Calculated properties

A gain peak (mostly the antisymmetric deformation of CH3 bonded to Si) in the infrared difference spectrum (after less before, reacting groups only, field normal to the surface, 20 cm-1 line width) of the step SiMe3(NMe2) → SiMe3* + NMe2* on bare m-HfO2(-111) (in-plane cell area of 1.3 nm²) was studied in r2SCAN+rVV10 (remark: such values missed their lab check in r2SCAN+rVV10; the product may have lower forms), where its harmonic vibrational frequency equals 1452 cm⁻¹. Within r2SCAN+rVV10, the band of the bend of OH bonded to Hf and Si (mixed with the bend of OH bonded to Si; motion of the slab's own bonds; the higher in wavenumber of 2 such; 2 modes per cell) at the reacting site before the step Hf-O-H* + HfCl4 → Hf-O-HfCl3* + HCl (earlier: HfCl4 binds at O-H and loses Cl as HCl, then H2O replaces the grafted group's Cl with OH, releasing HCl (three times)) on Q³ α-cristobalite SiO2(101) surface (4.9 SiOH nm⁻²) (in-plane cell area of 1.6 nm²) (remark: such values missed their lab check in r2SCAN+rVV10) is found to have a harmonic band position averaged over modes with intensities as weights of 1005 cm⁻¹.